{"compound": "Co₈GeSi₇", "space_group": "Pm", "method": "PBEsol", "remark": "doubtful: it includes the strain energy of another functional's geometry", "E_f [eV per atom]": -0.57}
{"compound": "O₅SbTa", "space_group": "I4mm", "method": "PBE", "E_f [eV per atom]": -1.91}